Compound  Symmetry  Method  ΔHf [eV/atom]  observed
GdRu2BGe  Cmcm  PBE+U  -0.5  -
CuO  P42/mmc  DFT-PBE  -0.6  CuO (C2/c): formation enthalpy = -155 kJ/mol (298 K, rounded value given as exercise data)
ordered SnS0.25Se0.25Te0.5  Pm  DFT (LDA)  -0.3  -
HfTi2CN2  I4mm  DFT-PBE  -1.5  -